formula  space group  functional  Debye temperature (elastic) [K]
MgHf2Sn  P4/mmm  PBEsol  276.9
ordered Hg0.2Cd0.8S0.2Se0.8  Imm2, #44  PBEsol  178.2
scandium cadmium oxide (Sc2CdO4)  R3m, #160  PBEsol  381.1
MgBiS2Br  C2/m, #12  HSE06  243.6